crystal; system; theory; remark; result
amorphous Al₂O₃ surface with an OH density of 7.2 nm⁻²; "reaction O-H* + MoOCl4 → O-MoOCl3* + HCl at a full inhibitor layer of aniline (bound by aniline + OH* → C6H6N* + H2O; 4.5 per nm²), 10 Pa gas pressure, 1.11 nm² cell"; transition-state theory on r2SCAN+rVV10; "not checked against measurements; from a constrained structure, not a true saddle; one patch of a glass that a learned potential made; the adsorbed precursor is ionized, so this holds only at about one per cell; the slab has a lower form; with estimated vibrations"; "Arrhenius parameter Ea for the rate constant from the adsorbed state at 400 °C 3.13 eV; log10 of the first-order pre-exponential factor for reaction of the adsorbed species in s⁻¹ at 400 °C 12.0; log k (base 10, k in s⁻¹) for the surface reaction from the adsorbed state at 400 °C -11.5"
amorphous SiO₂ surface with an OH density of 4.1 nm⁻²; "reaction [C4H9O3P]H* + Hf(NEtMe)4 → [C4H9O3P]Hf(NEtMe)3* + HNEtMe (Hf(NEtMe)4 = tetrakis(ethylmethylamido)hafnium) at a full inhibitor layer of butylphosphonic acid (bound by BuPO3H2 + OH* → PC4H10O3* + H2O; 3.4 per nm²), 10 Pa gas pressure, 1.45 nm² cell"; transition-state theory on rev-vdW-DF2//r2SCAN+rVV10; "not checked against measurements; from a constrained structure, not a true saddle; one patch of a glass that a learned potential made; the slab has a lower form; the top may be a constrained point on the way into the layer; with estimated vibrations"; "Arrhenius parameter Ea for the rate constant from the adsorbed state at 250 °C 1.00 eV; log k (base 10, k in s⁻¹) for the surface reaction from the adsorbed state at 250 °C -0.5; log10 γ (γ = reaction probability per collision) at 250 °C -13.4"
bare (110) face of tungsten; reaction Ru(EtCp)(dmpd) → Ru(dmpd)* + EtCp* (Ru(EtCp)(dmpd) = (2,4-dimethylpentadienyl)(ethylcyclopentadienyl)ruthenium), 10 Pa gas pressure, 1.13 nm² cell; transition-state theory on r2SCAN+rVV10; "this method missed its lab check on sticking probabilities; a higher saddle may lie on the way; crowded by its periodic images; the adsorbed molecule has a nearly broken bond; the saddle may be that of another motion"; "Arrhenius parameter Ea for the rate constant from the adsorbed state at 250 °C 1.17 eV; log10 of the first-order pre-exponential factor for reaction of the adsorbed species in s⁻¹ at 250 °C 14.5; log k (base 10, k in s⁻¹) for the surface reaction from the adsorbed state at 250 °C 3.3"
amorphous Si₃N₄, surface groups: 4.3 NH₂/nm² + 4.3 NH/nm²; reaction NH2* + aniline → NHPh* + NH3, 10 Pa gas pressure, 1.16 nm² cell; transition-state theory on optB88-vdW//r2SCAN+rVV10; "r2SCAN+rVV10 missed its lab check on sticking probabilities; its edge-sharing tetrahedra may be unusually reactive; one patch of a glass that a learned potential made; the adsorbed and transition states count from slightly different forms of the surface; the slab has a lower form; with estimated vibrations"; "Arrhenius parameter Ea for the rate constant from the adsorbed state at 250 °C 1.72 eV; log k (base 10, k in s⁻¹) for the surface reaction from the adsorbed state at 250 °C -5.0"